Simulation summary

compound, space group, system, functional, remark, result
ScSeS, P-1, "neutral S vacancy, 36-atom cell, from the pure elements", GGA-PBEsol, -, formation energy E_f 1.9 eV
FeW3B4, Pc, -, MACE-MPA-0 (machine-learned potential), -, atomic volume 10 A^3/atom
NbWMo4(010) surface, Cmm2, 8.9 Å film, HSE, -, average DOS within approximately ±0.2 eV of the Fermi level 0.628 states/eV per atom
SrMg3Cu(110) surface, P21/m, 8.1 Å film, HISS, -, theoretical band gap Eg 0.0 eV
Sc4FeRuPd2, P4/mmm, -, SevenNet-0 (machine-learned potential), -, "E_mix (ref. Sc2RuPd and Sc2FePd, both P4/mmm) 3.173 meV/atom"
RuCo2Al3, P4/mmm, "Pt substituting for Ru, 1 in 4", mBEEF, -, average DOS within approximately ±0.4 eV of the Fermi level 0.345 states/eV per atom
Sc6ZnBi2(10-10) surface, P-62m, 20.2 Å film, HSE, -, theoretical band gap Eg 0.0 eV
Yb2OS2(010) surface, P21/c, 10.0 Å film, GAM, 4f levels left out, electron affinity 3.4 eV
La6AgGa, C2/m, "substitutional platinum on the silver site, 1 in 4", rev-vdW-DF2, doubtful: it includes the strain energy of another functional's geometry, energy of substitution -1.3 eV
CaCu2Sb2O4Se2, C2/m, "substitutional germanium on the antimony site, 1 in 8", r²SCAN, doubtful: it includes the strain energy of another functional's geometry, energy of substitution 0.6 eV
Zr2TiSi2, P4/mbm, -, PBEsol+DMFT, -, theoretical band gap Eg 0.0 eV
full-Heusler NbNi2Ga, -, "substitutional hafnium on the niobium site, 1 in 8", r²SCAN, -, a-axis length 5.942 Å; average of the 8 shortest interatomic distances from the doping site 2.621 Å; relative change in volume per atom 0.549 %
ordered In0.375Ga0.125Al0.5P, P3m1, "neutral vacancy on the phosphorus sublattice (site 3 of 8), 48-atom cell", r²SCAN, -, theoretical energy gap between occupied and unoccupied states 0.000 eV
ScZrTe, P4/nmm, "substitutional indium on the scandium site, 1 in 8", GGA-PBEsol, -, energy of substitution 2.5 eV
ZnCdSn2As4, I-4, -, MACE-MPA-0 (machine-learned potential), -, bulk modulus K 54 GPa
ordered ZnS0.6Te0.4, R3m, "substitutional bismuth on the sulfur site (site 3 of 3), 1 in 12", TASK, "doubtful: the moment doesn't fit the electron count, so bands are partly filled on this k-mesh", net spin magnetization integrated over the cell 0.556 μB; largest on-site spin moment 0.159 μB
LaAuCu4, F-43m, -, GGA-PBEsol, -, average DOS within approximately ±0.4 eV of the Fermi level 0.456 states/eV per atom
In3Ga3S2Te4, Cm, -, r2SCAN+SOC, -, theoretical maximum bandgap in the neighbourhood of the Fermi energy 1.072 eV; theoretical energy gap between occupied and unoccupied states 1.072 eV
SrAgZnSi2, I-4m2, -, GGA-PBEsol, -, theoretical band gap Eg 0.0 eV
CaTi2O4, Cmcm, "Cd substituting for Ti, 1 in 12", GGA-PBEsol, -, energy of substitution 4.3 eV
Ca3InO, Pm-3m, -, MACE-MPA-0 (machine-learned potential), -, bulk modulus K 50 GPa
Rb2ZrCl4Br2, C2/m, "substitutional yttrium on the zirconium site, 1 in 4", GGA-PBEsol, doubtful, net spin magnetization integrated over the cell 0.351 μB; largest on-site spin moment 0.048 μB
WNi2, P6/mmm, -, MACE-MPA-0 (machine-learned potential), -, "C44 65.94 GPa; Poisson's ratio (Hill) 0.337; speed of sound (longitudinal, polycrystalline) 5.441 km/s; polycrystalline transverse sound velocity 2.699 km/s; Debye characteristic temperature from elastic data 389.9 K"
CaYPd6, P4/mmm, "neutral Pd vacancy (next to 8 Pd and 4 Y), 32-atom cell", HSE, -, average DOS within approximately ±0.4 eV of the Fermi level 0.322 states/eV per atom